Calculated properties

Formula  Symmetry  Functional  Migration energy Em of Cu_i along the easiest route [eV]
Zn3Mo2O9  P21/m  r²SCAN (on a learned potential's structures, which DFT didn't relax again where its forces were small, with any size correction from that potential's own relaxations)  0.34
Cs2PtO2  I4/mmm  r²SCAN+rVV10 (on a learned potential's structures, which DFT didn't relax again where its forces were small, with any size correction from that potential's own relaxations)  0.92